Relaxed structures from a DFT study of BHOC(CF3)(CHC(CF3)(O)) adsorbed on Rh(100)

They can include metastable forms and reference structures, such as a clean host or a free molecule. Learned potentials proposed many of the starting structures, and made any amorphous part.

A slab (BC5F6H2O2Rh125), relaxed in rev-vdW-DF2 with the first 75 atoms held:
141
Lattice="13.4753 0 0 0 13.4753 0 0 0 25" pbc="T T F"
Rh 0 0 6
Rh 2.695 0 6
Rh 5.39 0 6
Rh 8.085 0 6
Rh 10.78 0 6
Rh 0 2.695 6
Rh 2.695 2.695 6
Rh 5.39 2.695 6
Rh 8.085 2.695 6
Rh 10.78 2.695 6
Rh 0 5.39 6
Rh 2.695 5.39 6
Rh 5.39 5.39 6
Rh 8.085 5.39 6
Rh 10.78 5.39 6
Rh 0 8.085 6
Rh 2.695 8.085 6
Rh 5.39 8.085 6
Rh 8.085 8.085 6
Rh 10.78 8.085 6
Rh 0 10.78 6
Rh 2.695 10.78 6
Rh 5.39 10.78 6
Rh 8.085 10.78 6
Rh 10.78 10.78 6
Rh 1.348 1.348 7.906
Rh 4.043 1.348 7.906
Rh 6.738 1.348 7.906
Rh 9.433 1.348 7.906
Rh 12.128 1.348 7.906
Rh 1.348 4.043 7.906
Rh 4.043 4.043 7.906
Rh 6.738 4.043 7.906
Rh 9.433 4.043 7.906
Rh 12.128 4.043 7.906
Rh 1.348 6.738 7.906
Rh 4.043 6.738 7.906
Rh 6.738 6.738 7.906
Rh 9.433 6.738 7.906
Rh 12.128 6.738 7.906
Rh 1.348 9.433 7.906
Rh 4.043 9.433 7.906
Rh 6.738 9.433 7.906
Rh 9.433 9.433 7.906
Rh 12.128 9.433 7.906
Rh 1.348 12.128 7.906
Rh 4.043 12.128 7.906
Rh 6.738 12.128 7.906
Rh 9.433 12.128 7.906
Rh 12.128 12.128 7.906
Rh 0 0 9.811
Rh 2.695 0 9.811
Rh 5.39 0 9.811
Rh 8.085 0 9.811
Rh 10.78 0 9.811
Rh 0 2.695 9.811
Rh 2.695 2.695 9.811
Rh 5.39 2.695 9.811
Rh 8.085 2.695 9.811
Rh 10.78 2.695 9.811
Rh 0 5.39 9.811
Rh 2.695 5.39 9.811
Rh 5.39 5.39 9.811
Rh 8.085 5.39 9.811
Rh 10.78 5.39 9.811
Rh 0 8.085 9.811
Rh 2.695 8.085 9.811
Rh 5.39 8.085 9.811
Rh 8.085 8.085 9.811
Rh 10.78 8.085 9.811
Rh 0 10.78 9.811
Rh 2.695 10.78 9.811
Rh 5.39 10.78 9.811
Rh 8.085 10.78 9.811
Rh 10.78 10.78 9.811
Rh 4.044 1.347 11.719
Rh 6.734 1.348 11.72
Rh 9.416 1.337 11.704
Rh 1.344 1.351 11.749
Rh 12.132 1.354 11.738
Rh 1.35 4.045 11.734
Rh 4.052 4.047 11.72
Rh 6.749 4.046 11.73
Rh 12.141 4.03 11.735
Rh 1.356 6.75 11.713
Rh 4.047 6.741 11.726
Rh 6.743 6.737 11.733
Rh 9.427 6.737 11.723
Rh 12.125 6.736 11.731
Rh 1.343 9.443 11.729
Rh 4.041 9.434 11.73
Rh 6.736 9.429 11.729
Rh 9.431 9.433 11.722
Rh 12.125 9.432 11.728
Rh 1.33 12.146 11.746
Rh 4.034 12.127 11.725
Rh 6.732 12.122 11.719
Rh 9.436 12.135 11.728
Rh 12.132 12.137 11.738
Rh 9.462 4.017 11.761
Rh 2.756 2.7 13.54
Rh 8.077 2.678 13.548
Rh 2.707 5.405 13.544
Rh 10.768 10.76 13.545
Rh 8.055 13.468 13.539
Rh 5.381 0.001 13.553
Rh 5.403 2.695 13.552
Rh 5.393 5.388 13.555
Rh 8.089 5.392 13.577
Rh 10.795 5.385 13.645
Rh 13.465 5.427 13.573
Rh 0.005 8.095 13.552
Rh 2.69 8.089 13.552
Rh 5.389 8.083 13.555
Rh 8.086 8.094 13.553
Rh 10.78 8.09 13.552
Rh -0.001 10.777 13.559
Rh 2.688 10.787 13.555
Rh 5.387 10.784 13.553
Rh 8.08 10.78 13.552
Rh 10.719 13.417 13.576
Rh 2.701 13.472 13.551
Rh 13.412 0.021 13.693
Rh 10.779 2.688 13.659
Rh 0.125 2.774 13.739
B 12.067 4.084 14.721
H 9.434 5.384 14.742
O 11.1 1.117 15.238
C 12.337 0.632 15.524
C 0.008 1.515 15.656
C 0.024 2.953 15.811
H 0.914 1.022 16.023
O 12.333 3.715 16.048
F 2.339 2.879 16.439
F 1.365 4.842 16.425
F 11.31 12.095 16.368
C 12.276 13.01 16.602
C 1.16 3.526 16.655
F 13.456 12.35 16.714
F 12.01 0.095 17.806
F 0.864 3.387 17.967

A slab (BC5F6H2O2Rh125), relaxed in rev-vdW-DF2 with the first 75 atoms held:
141
Lattice="13.4753 0 0 0 13.4753 0 0 0 25" pbc="T T F"
Rh 0 0 6
Rh 2.695 0 6
Rh 5.39 0 6
Rh 8.085 0 6
Rh 10.78 0 6
Rh 0 2.695 6
Rh 2.695 2.695 6
Rh 5.39 2.695 6
Rh 8.085 2.695 6
Rh 10.78 2.695 6
Rh 0 5.39 6
Rh 2.695 5.39 6
Rh 5.39 5.39 6
Rh 8.085 5.39 6
Rh 10.78 5.39 6
Rh 0 8.085 6
Rh 2.695 8.085 6
Rh 5.39 8.085 6
Rh 8.085 8.085 6
Rh 10.78 8.085 6
Rh 0 10.78 6
Rh 2.695 10.78 6
Rh 5.39 10.78 6
Rh 8.085 10.78 6
Rh 10.78 10.78 6
Rh 1.348 1.348 7.906
Rh 4.043 1.348 7.906
Rh 6.738 1.348 7.906
Rh 9.433 1.348 7.906
Rh 12.128 1.348 7.906
Rh 1.348 4.043 7.906
Rh 4.043 4.043 7.906
Rh 6.738 4.043 7.906
Rh 9.433 4.043 7.906
Rh 12.128 4.043 7.906
Rh 1.348 6.738 7.906
Rh 4.043 6.738 7.906
Rh 6.738 6.738 7.906
Rh 9.433 6.738 7.906
Rh 12.128 6.738 7.906
Rh 1.348 9.433 7.906
Rh 4.043 9.433 7.906
Rh 6.738 9.433 7.906
Rh 9.433 9.433 7.906
Rh 12.128 9.433 7.906
Rh 1.348 12.128 7.906
Rh 4.043 12.128 7.906
Rh 6.738 12.128 7.906
Rh 9.433 12.128 7.906
Rh 12.128 12.128 7.906
Rh 0 0 9.811
Rh 2.695 0 9.811
Rh 5.39 0 9.811
Rh 8.085 0 9.811
Rh 10.78 0 9.811
Rh 0 2.695 9.811
Rh 2.695 2.695 9.811
Rh 5.39 2.695 9.811
Rh 8.085 2.695 9.811
Rh 10.78 2.695 9.811
Rh 0 5.39 9.811
Rh 2.695 5.39 9.811
Rh 5.39 5.39 9.811
Rh 8.085 5.39 9.811
Rh 10.78 5.39 9.811
Rh 0 8.085 9.811
Rh 2.695 8.085 9.811
Rh 5.39 8.085 9.811
Rh 8.085 8.085 9.811
Rh 10.78 8.085 9.811
Rh 0 10.78 9.811
Rh 2.695 10.78 9.811
Rh 5.39 10.78 9.811
Rh 8.085 10.78 9.811
Rh 10.78 10.78 9.811
Rh 1.347 1.346 11.731
Rh 4.043 1.342 11.729
Rh 6.741 1.353 11.726
Rh 9.435 1.351 11.729
Rh 12.127 1.352 11.738
Rh 4.033 4.034 11.747
Rh 6.734 4.044 11.729
Rh 9.438 4.045 11.729
Rh 12.141 4.037 11.749
Rh 6.73 6.736 11.729
Rh 9.442 6.736 11.732
Rh 1.344 9.425 11.719
Rh 4.057 9.426 11.718
Rh 6.743 9.429 11.727
Rh 9.429 9.429 11.725
Rh 12.118 9.427 11.727
Rh 1.355 12.14 11.693
Rh 4.064 12.13 11.691
Rh 6.743 12.125 11.721
Rh 9.42 12.131 11.72
Rh 12.094 12.135 11.687
Rh 1.348 4.036 11.751
Rh 1.351 6.737 11.751
Rh 4.013 6.756 11.773
Rh 12.163 6.761 11.782
Rh 10.764 0.001 13.547
Rh 2.692 10.789 13.546
Rh 5.394 10.79 13.546
Rh 10.759 10.782 13.54
Rh 13.452 10.836 13.496
Rh 5.416 13.471 13.544
Rh 8.085 -0.001 13.556
Rh 5.4 2.692 13.558
Rh 8.086 2.697 13.556
Rh 10.768 2.699 13.56
Rh 13.467 2.669 13.644
Rh 0.002 5.385 13.575
Rh 2.701 5.377 13.572
Rh 5.39 5.385 13.56
Rh 8.085 5.391 13.555
Rh 10.783 5.388 13.562
Rh 5.398 8.087 13.556
Rh 8.086 8.085 13.558
Rh 10.775 8.092 13.562
Rh 8.082 10.784 13.556
Rh 2.776 13.427 13.587
Rh 13.419 13.428 13.647
Rh 2.705 2.663 13.664
Rh 2.709 8.114 13.651
Rh 13.474 8.133 13.654
B 1.379 1.1 14.707
H 1.41 2.496 14.971
O 1.467 8.946 15.197
C 1.799 10.302 15.38
C 0.594 11.21 15.472
C 0.463 12.711 15.578
O 1.584 0.149 15.776
H 13.25 10.716 16.021
F 3.821 9.517 16.434
F 11.721 12.45 16.48
C 2.795 10.394 16.554
F 12.655 0.939 16.694
F 3.324 11.631 16.671
C 12.909 13.089 16.658
F 2.161 10.11 17.72
F 13.37 12.735 17.884

A slab (BC5F6H2O2Rh125), relaxed in rev-vdW-DF2 with the first 75 atoms held:
141
Lattice="13.4753 0 0 0 13.4753 0 0 0 25" pbc="T T F"
Rh 0 0 6
Rh 2.695 0 6
Rh 5.39 0 6
Rh 8.085 0 6
Rh 10.78 0 6
Rh 0 2.695 6
Rh 2.695 2.695 6
Rh 5.39 2.695 6
Rh 8.085 2.695 6
Rh 10.78 2.695 6
Rh 0 5.39 6
Rh 2.695 5.39 6
Rh 5.39 5.39 6
Rh 8.085 5.39 6
Rh 10.78 5.39 6
Rh 0 8.085 6
Rh 2.695 8.085 6
Rh 5.39 8.085 6
Rh 8.085 8.085 6
Rh 10.78 8.085 6
Rh 0 10.78 6
Rh 2.695 10.78 6
Rh 5.39 10.78 6
Rh 8.085 10.78 6
Rh 10.78 10.78 6
Rh 1.348 1.348 7.906
Rh 4.043 1.348 7.906
Rh 6.738 1.348 7.906
Rh 9.433 1.348 7.906
Rh 12.128 1.348 7.906
Rh 1.348 4.043 7.906
Rh 4.043 4.043 7.906
Rh 6.738 4.043 7.906
Rh 9.433 4.043 7.906
Rh 12.128 4.043 7.906
Rh 1.348 6.738 7.906
Rh 4.043 6.738 7.906
Rh 6.738 6.738 7.906
Rh 9.433 6.738 7.906
Rh 12.128 6.738 7.906
Rh 1.348 9.433 7.906
Rh 4.043 9.433 7.906
Rh 6.738 9.433 7.906
Rh 9.433 9.433 7.906
Rh 12.128 9.433 7.906
Rh 1.348 12.128 7.906
Rh 4.043 12.128 7.906
Rh 6.738 12.128 7.906
Rh 9.433 12.128 7.906
Rh 12.128 12.128 7.906
Rh 0 0 9.811
Rh 2.695 0 9.811
Rh 5.39 0 9.811
Rh 8.085 0 9.811
Rh 10.78 0 9.811
Rh 0 2.695 9.811
Rh 2.695 2.695 9.811
Rh 5.39 2.695 9.811
Rh 8.085 2.695 9.811
Rh 10.78 2.695 9.811
Rh 0 5.39 9.811
Rh 2.695 5.39 9.811
Rh 5.39 5.39 9.811
Rh 8.085 5.39 9.811
Rh 10.78 5.39 9.811
Rh 0 8.085 9.811
Rh 2.695 8.085 9.811
Rh 5.39 8.085 9.811
Rh 8.085 8.085 9.811
Rh 10.78 8.085 9.811
Rh 0 10.78 9.811
Rh 2.695 10.78 9.811
Rh 5.39 10.78 9.811
Rh 8.085 10.78 9.811
Rh 10.78 10.78 9.811
Rh 1.353 1.342 11.719
Rh 4.046 1.346 11.729
Rh 12.127 1.344 11.72
Rh 6.739 1.352 11.733
Rh 9.43 1.359 11.73
Rh 1.341 4.046 11.728
Rh 4.042 4.04 11.722
Rh 6.739 4.037 11.723
Rh 12.139 4.026 11.704
Rh 1.338 6.742 11.738
Rh 4.043 6.735 11.728
Rh 6.739 6.735 11.731
Rh 12.122 6.742 11.738
Rh 9.445 6.751 11.734
Rh 1.329 9.415 11.746
Rh 4.033 9.429 11.729
Rh 6.726 9.441 11.713
Rh 9.431 9.435 11.734
Rh 12.125 9.429 11.749
Rh 1.349 12.12 11.725
Rh 4.041 12.126 11.73
Rh 6.734 12.132 11.726
Rh 9.428 12.137 11.72
Rh 12.129 12.129 11.719
Rh 9.458 4.071 11.761
Rh 0.008 2.664 13.539
Rh 10.797 2.687 13.548
Rh 2.715 5.378 13.545
Rh 8.071 10.793 13.545
Rh 10.775 10.84 13.54
Rh 8.087 0.003 13.555
Rh 10.78 0.013 13.552
Rh 2.695 2.69 13.552
Rh 5.382 2.696 13.553
Rh 8.084 2.698 13.577
Rh 0.059 5.329 13.575
Rh 5.385 5.39 13.552
Rh 8.09 5.405 13.645
Rh 2.699 8.084 13.56
Rh 5.38 8.09 13.552
Rh 8.048 8.075 13.572
Rh 0.004 10.786 13.551
Rh 2.689 10.773 13.555
Rh 5.386 10.775 13.552
Rh -0.001 13.466 13.553
Rh 2.691 13.472 13.553
Rh 5.393 13.474 13.555
Rh 10.788 5.389 13.658
Rh 13.455 8.022 13.692
Rh 10.701 8.21 13.74
H 8.104 4.042 14.743
B 9.391 6.676 14.721
O 12.359 5.71 15.238
C 12.843 6.948 15.524
C 11.959 8.093 15.657
C 10.52 8.106 15.813
O 9.76 6.939 16.048
H 12.451 9 16.023
F 1.381 5.921 16.367
F 8.629 9.443 16.426
F 10.589 10.422 16.444
C 0.465 6.886 16.601
F 1.124 8.067 16.715
C 9.945 9.242 16.657
F 13.379 6.619 17.806
F 10.084 8.944 17.969

A slab (BC5F6H2O2Rh125), relaxed in rev-vdW-DF2 with the first 75 atoms held:
141
Lattice="13.4753 0 0 0 13.4753 0 0 0 25" pbc="T T F"
Rh 0 0 6
Rh 2.695 0 6
Rh 5.39 0 6
Rh 8.085 0 6
Rh 10.78 0 6
Rh 0 2.695 6
Rh 2.695 2.695 6
Rh 5.39 2.695 6
Rh 8.085 2.695 6
Rh 10.78 2.695 6
Rh 0 5.39 6
Rh 2.695 5.39 6
Rh 5.39 5.39 6
Rh 8.085 5.39 6
Rh 10.78 5.39 6
Rh 0 8.085 6
Rh 2.695 8.085 6
Rh 5.39 8.085 6
Rh 8.085 8.085 6
Rh 10.78 8.085 6
Rh 0 10.78 6
Rh 2.695 10.78 6
Rh 5.39 10.78 6
Rh 8.085 10.78 6
Rh 10.78 10.78 6
Rh 1.348 1.348 7.906
Rh 4.043 1.348 7.906
Rh 6.738 1.348 7.906
Rh 9.433 1.348 7.906
Rh 12.128 1.348 7.906
Rh 1.348 4.043 7.906
Rh 4.043 4.043 7.906
Rh 6.738 4.043 7.906
Rh 9.433 4.043 7.906
Rh 12.128 4.043 7.906
Rh 1.348 6.738 7.906
Rh 4.043 6.738 7.906
Rh 6.738 6.738 7.906
Rh 9.433 6.738 7.906
Rh 12.128 6.738 7.906
Rh 1.348 9.433 7.906
Rh 4.043 9.433 7.906
Rh 6.738 9.433 7.906
Rh 9.433 9.433 7.906
Rh 12.128 9.433 7.906
Rh 1.348 12.128 7.906
Rh 4.043 12.128 7.906
Rh 6.738 12.128 7.906
Rh 9.433 12.128 7.906
Rh 12.128 12.128 7.906
Rh 0 0 9.811
Rh 2.695 0 9.811
Rh 5.39 0 9.811
Rh 8.085 0 9.811
Rh 10.78 0 9.811
Rh 0 2.695 9.811
Rh 2.695 2.695 9.811
Rh 5.39 2.695 9.811
Rh 8.085 2.695 9.811
Rh 10.78 2.695 9.811
Rh 0 5.39 9.811
Rh 2.695 5.39 9.811
Rh 5.39 5.39 9.811
Rh 8.085 5.39 9.811
Rh 10.78 5.39 9.811
Rh 0 8.085 9.811
Rh 2.695 8.085 9.811
Rh 5.39 8.085 9.811
Rh 8.085 8.085 9.811
Rh 10.78 8.085 9.811
Rh 0 10.78 9.811
Rh 2.695 10.78 9.811
Rh 5.39 10.78 9.811
Rh 8.085 10.78 9.811
Rh 10.78 10.78 9.811
Rh 1.345 1.343 11.726
Rh 4.041 1.346 11.724
Rh 12.121 1.35 11.745
Rh 9.441 1.354 11.732
Rh 1.345 4.045 11.725
Rh 4.039 4.043 11.727
Rh 6.741 4.036 11.736
Rh 9.434 4.045 11.744
Rh 12.113 4.027 11.742
Rh 1.349 6.737 11.729
Rh 4.04 6.738 11.728
Rh 6.733 6.739 11.721
Rh 9.432 6.738 11.723
Rh 12.133 6.733 11.72
Rh 1.35 9.432 11.729
Rh 4.046 9.435 11.732
Rh 6.733 9.432 11.729
Rh 9.434 9.431 11.724
Rh 12.137 9.423 11.721
Rh 1.346 12.128 11.729
Rh 4.044 12.127 11.727
Rh 6.735 12.137 11.742
Rh 9.425 12.13 11.73
Rh 12.133 12.14 11.734
Rh 6.748 1.36 11.755
Rh 8.077 5.425 13.545
Rh 10.788 5.41 13.547
Rh 2.693 0 13.557
Rh 8.097 0.016 13.607
Rh 0.02 2.694 13.552
Rh 2.684 2.696 13.555
Rh 5.351 2.699 13.552
Rh 10.863 2.682 13.617
Rh 0.001 5.39 13.555
Rh 2.694 5.389 13.555
Rh 5.386 5.394 13.555
Rh 0 8.084 13.554
Rh 2.696 8.085 13.556
Rh 5.393 8.088 13.554
Rh 8.081 8.082 13.551
Rh 10.787 8.075 13.552
Rh 0.004 10.775 13.551
Rh 2.697 10.782 13.557
Rh 5.395 10.78 13.56
Rh 8.125 10.797 13.596
Rh 10.773 10.755 13.552
Rh 10.773 13.444 13.644
Rh 0.009 13.472 13.564
Rh 5.367 13.469 13.557
Rh 7.987 2.715 13.665
O 9.428 2.809 15.217
B 9.445 10.881 15.303
C 8.774 0.436 15.578
C 8.548 1.884 15.601
C 10.125 13.258 15.646
H 9.136 9.882 15.927
O 9.948 11.917 16.057
H 8.031 13.375 16.186
F 11.464 1.627 16.477
F 7.294 3.687 16.578
F 12.297 13.091 16.631
C 11.144 0.327 16.67
F 6.438 1.677 16.715
C 7.597 2.38 16.704
F 10.65 0.226 17.928
F 8.184 2.213 17.915

A slab (BC5F6H2O2Rh125), relaxed in rev-vdW-DF2 with the first 75 atoms held:
141
Lattice="13.4753 0 0 0 13.4753 0 0 0 25" pbc="T T F"
Rh 0 0 6
Rh 2.695 0 6
Rh 5.39 0 6
Rh 8.085 0 6
Rh 10.78 0 6
Rh 0 2.695 6
Rh 2.695 2.695 6
Rh 5.39 2.695 6
Rh 8.085 2.695 6
Rh 10.78 2.695 6
Rh 0 5.39 6
Rh 2.695 5.39 6
Rh 5.39 5.39 6
Rh 8.085 5.39 6
Rh 10.78 5.39 6
Rh 0 8.085 6
Rh 2.695 8.085 6
Rh 5.39 8.085 6
Rh 8.085 8.085 6
Rh 10.78 8.085 6
Rh 0 10.78 6
Rh 2.695 10.78 6
Rh 5.39 10.78 6
Rh 8.085 10.78 6
Rh 10.78 10.78 6
Rh 1.348 1.348 7.906
Rh 4.043 1.348 7.906
Rh 6.738 1.348 7.906
Rh 9.433 1.348 7.906
Rh 12.128 1.348 7.906
Rh 1.348 4.043 7.906
Rh 4.043 4.043 7.906
Rh 6.738 4.043 7.906
Rh 9.433 4.043 7.906
Rh 12.128 4.043 7.906
Rh 1.348 6.738 7.906
Rh 4.043 6.738 7.906
Rh 6.738 6.738 7.906
Rh 9.433 6.738 7.906
Rh 12.128 6.738 7.906
Rh 1.348 9.433 7.906
Rh 4.043 9.433 7.906
Rh 6.738 9.433 7.906
Rh 9.433 9.433 7.906
Rh 12.128 9.433 7.906
Rh 1.348 12.128 7.906
Rh 4.043 12.128 7.906
Rh 6.738 12.128 7.906
Rh 9.433 12.128 7.906
Rh 12.128 12.128 7.906
Rh 0 0 9.811
Rh 2.695 0 9.811
Rh 5.39 0 9.811
Rh 8.085 0 9.811
Rh 10.78 0 9.811
Rh 0 2.695 9.811
Rh 2.695 2.695 9.811
Rh 5.39 2.695 9.811
Rh 8.085 2.695 9.811
Rh 10.78 2.695 9.811
Rh 0 5.39 9.811
Rh 2.695 5.39 9.811
Rh 5.39 5.39 9.811
Rh 8.085 5.39 9.811
Rh 10.78 5.39 9.811
Rh 0 8.085 9.811
Rh 2.695 8.085 9.811
Rh 5.39 8.085 9.811
Rh 8.085 8.085 9.811
Rh 10.78 8.085 9.811
Rh 0 10.78 9.811
Rh 2.695 10.78 9.811
Rh 5.39 10.78 9.811
Rh 8.085 10.78 9.811
Rh 10.78 10.78 9.811
Rh 6.731 1.338 11.729
Rh 1.339 1.352 11.735
Rh 4.036 1.351 11.732
Rh 9.435 1.354 11.721
Rh 12.134 1.352 11.718
Rh 4.035 4.036 11.731
Rh 6.726 4.04 11.731
Rh 9.408 4.056 11.702
Rh 12.143 4.064 11.711
Rh 1.349 6.732 11.722
Rh 4.045 6.737 11.725
Rh 6.744 6.736 11.729
Rh 12.131 6.74 11.732
Rh 1.355 9.436 11.722
Rh 4.046 9.432 11.73
Rh 6.742 9.433 11.727
Rh 9.437 9.434 11.735
Rh 12.125 9.437 11.725
Rh 1.346 12.136 11.732
Rh 4.05 12.127 11.727
Rh 6.746 12.128 11.731
Rh 9.441 12.141 11.748
Rh 12.13 12.127 11.725
Rh 1.329 4.021 11.753
Rh 9.454 6.72 11.761
Rh 10.682 2.72 13.511
Rh 0.034 5.415 13.546
Rh 2.706 5.387 13.548
Rh 0.004 8.101 13.549
Rh 0.004 10.769 13.547
Rh 0.033 13.465 13.547
Rh 2.671 2.689 13.568
Rh 5.36 2.698 13.559
Rh 8.045 2.692 13.632
Rh 5.388 5.389 13.554
Rh 8.074 5.393 13.556
Rh 10.802 5.405 13.631
Rh 2.694 8.082 13.553
Rh 5.395 8.082 13.554
Rh 8.087 8.086 13.559
Rh 10.789 8.092 13.563
Rh 2.697 10.783 13.554
Rh 5.397 10.78 13.554
Rh 8.088 10.771 13.556
Rh 10.786 10.786 13.56
Rh 2.71 13.474 13.554
Rh 5.385 13.47 13.556
Rh 8.099 13.458 13.642
Rh 10.853 0.049 13.69
Rh 13.417 2.689 13.753
B 9.46 1.351 14.745
H 7.938 1.375 14.864
O 11.197 3.851 15.226
C 12.382 3.269 15.541
C 11.396 0.817 15.609
C 12.53 1.817 15.589
O 10.096 1.348 15.987
H 13.399 1.488 16.17
F 13.267 5.379 16.272
F 12.904 12.599 16.403
C 13.16 4.059 16.599
F 10.758 12.198 16.592
C 11.688 13.175 16.623
F 0.935 3.581 16.787
F 12.516 4.004 17.785
F 11.712 0.195 17.884
